Formula	Symmetry	Functional	Lowest optical phonon at the zone centre (negative if imaginary) [cm⁻¹]
Cu2LaMg2	I4/mmm	PET-OMat-S (machine-learned potential)	91.89